With r²SCAN-L, we obtain for D022 TaPd3 (space group I4/mmm) (+1.6% uniaxial strain parallel to [100]) a density of states within about 0.2 eV of the Fermi energy of 0.374 states/eV per atom and an average band velocity magnitude at EF of 5.175 10⁵ m/s.
With PET-OMat-S (machine-learned potential), we obtain for the nickel copper indium antimonide Ni2Cu2InSb (space group P-6m2) (remark: doubtful: the cell is unstable against strain in DFT) a stiffness matrix element C11 of 110.9 GPa, a stiffness matrix element C12 of 190.4 GPa, a stiffness matrix element C13 of 63.71 GPa, a stiffness matrix element C33 of 202.1 GPa and a stiffness matrix element C44 of 14.24 GPa.
With LDA, we obtain for the cesium sodium silver fluoride Cs2NaAgF6 (space group Fm-3m) a G_Hill of 17.73 GPa, a Hill Young's modulus EH of 48.02 GPa, a stiffness matrix element C11 of 70.98 GPa, a stiffness matrix element C12 of 46.75 GPa, a stiffness matrix element C44 of 22.89 GPa and a ν (Hill average) of 0.354.
Calculations on the cobalt aluminum germanide Co4Al3Ge (space group Pmmm) with TASK yield a net magnetization of 0.21 μ_B/atom.
With HSE06, we obtain for intermetallic Sr2Pd3CuBi4 (space group P-4m2) (-1.6% uniaxial strain parallel to [100]) a volume per atom of 25.3 Å³ per atom.
Calculations on intermetallic PtPd2Cu (space group P4/mmm) with EAM (force field) (remark: without LO-TO splitting) yield an ω_max(Γ) of 224 cm^-1.
With r2SCAN, we obtain for the copper gallium manganese selenide CuGa4MnSe8 (space group R3m) (lattice parameters set to CuIn4MnSe8 values) a computed bandgap of 0.00 eV.
With r2SCAN, we obtain for the cesium iridium fluoride Cs2IrF6 (space group P-3m1) a formation energy per atom of -2.45 eV/atom.
With PET-OMat-S (machine-learned potential), we obtain for Al2SbAs (space group R-3m) (remark: without LO-TO splitting) an ω_max(Γ) of 374 cm^-1.
With LDA, we obtain for BaMn2As2 (space group I4/mmm) a volume per atom of 19.7 Å³ per atom.
Calculations on C10H2F4O2S (space group P-1) with LDA yield an electron effective mass m* of 1.08 m_e.
With r2SCAN, we obtain for Sr2PtAuZn12 (space group I4/mmm) a stiffness matrix element C33 of 86.29 GPa, a stiffness matrix element C44 of 4.41 GPa and a ν (Hill average) of 0.424.